Computed values

compound	case	theory	remark	result
bare CoSi2(111), ending in a Si-Co-Si trilayer	surface Co atom (bonded to 7 Si, and to Br of the adsorbate; 0.5 Å below the adsorbate-free surface's top heavy atom) beside adsorbed atomic Br, coverage 0.91 per nm²	PBEsol ΔSCF on r2SCAN+rVV10 geometries	its lab check passed, but had no case like this; its calibration, in a metal, may not carry over	binding energy Eb of the cobalt 2p3/2 level with respect to the Fermi energy after calibration to one experimental line 778.29 eV
pristine Co(0001)	surface Co atom (bonded to 9 Co, and to 2 F of the adsorbate; 0.2 Å above the adsorbate-free surface's top heavy atom; one of 2 alike) beside the adsorbed product of the step MoF6 → MoF5* + F*, coverage 1.19 per nm²	RPBE ΔSCF on r2SCAN+rVV10 geometries	its lab check passed, but had no case like this; its calibration, in a metal, may not carry over; the product may have lower forms; about the mean of a spin-split line	binding energy Eb of the cobalt 2p3/2 level with respect to the Fermi energy after calibration to one experimental line 778.04 eV
Si(100)-(2×1):H with H–Si–Si–H dimers	Co atom (in C5H5Co; bonded to 5 C, and to 3 Si of the surface) of the adsorbed product of the step Si-H* + CoCp2 → Si-Co(C5H5)* + CpH, coverage 0.85 per nm²	HSE06 ΔSCF on r2SCAN+rVV10 geometries	its lab check passed, but had no case like this; its calibration, in a metal, may not carry over; the product may have lower forms; about the mean of a spin-split line; less sure for a transition metal in a compound	Co 2p3/2 XPS binding energy referred to the vacuum level of the surface before adsorption and calibrated to a single measured peak 783.96 eV
bare RuAl(110)	Co atom (in C2CoNO3; bonded to 2 C and N, and to 2 Al of the surface) of reacted Co(CO)3(NO) (split into C2CoNO3 (on Al and Ru) and CO (on Ru)), coverage 1.00 per nm²	RPBE ΔSCF on r2SCAN+rVV10 geometries	its lab check passed, but had no case like this; its calibration, in a metal, may not carry over; other products may be lower; less sure for a transition metal in a compound	binding energy Eb of the cobalt 2p3/2 level with respect to the Fermi energy after calibration to one experimental line 778.74 eV